lithium cadmium gallium sulfide (LiCd2GaS4) (I-42m), neutral V_Cd, 32-atom host supercell, chemical potentials taken from the elemental phases | GGA-PBEsol | ΔE_f: 4.20 eV
indium gallium aluminum nitride (In6GaAlN8) (Cm), neutral V_In (site 6 of 6), supercell size: 32 atoms | vdW-DF2 | M_tot per cell: 3 Bohr magnetons | largest local spin magnetic moment μ_spin: 0.473 Bohr magnetons